| compound | system | theory | remark | base-10 logarithm of the forward reaction rate constant in s⁻¹ at 200 °C | base-10 logarithm of the forward reaction rate constant in s⁻¹ at 300 °C | base-10 logarithm of the forward reaction rate constant in s⁻¹ at 400 °C | log10 of the reverse rate constant in s⁻¹ at 300 °C, per site at unit coverages |
|---|---|---|---|---|---|---|---|
| the reaction O2* → 2 O* on Ru(0001) precovered with 3.1 Me-amd per nm² | 1.59 nm² cell, Me-amd: N,N'-dimethylacetamidinate | harmonic transition-state theory on optB88-vdW//rev-vdW-DF2 | the same calculation in rev-vdW-DF2 missed its lab check on clean surfaces' barriers | 12.7 | 12.8 | 12.8 | -17.1 |